Calculated properties

Crystal  Symmetry  System  Theory  Remark  Result
HZO  P1̄  substitutional lead on the zirconium site, ordered alloy  r²SCAN with HSE06 band edges  such peaks were too low in GaN  luminescence peak if a centre of charge -2 captures a hole radiatively 2.12 eV
h-BN  P63/mmc  interstitial Cl  r²SCAN+rVV10 with HSE06 band edges  a lower state may be missing; such peaks were too low in GaN  peak photon energy emitted if electron capture by the 0 charge state is radiative 2.68 eV
cubic scandium oxide  Ia3̄  substitutional magnesium on the scandium site, 24d Wyckoff site with 6 oxygen neighbors, average site–O distance 2.12 Å  r²SCAN with HSE06 band edges + a polaron self-interaction correction  a charge may not be stable; such peaks were too low in GaN; this method missed its lab check on levels  peak photon energy emitted if electron capture by the 0 charge state is radiative 3.50 eV
MgO  Fm-3m  Y on Mg's site  r²SCAN with HSE06 band edges + a polaron self-interaction correction  such peaks were too low in GaN; this method missed its lab check on levels  luminescence peak if a centre of charge 0 captures a hole radiatively 4.85 eV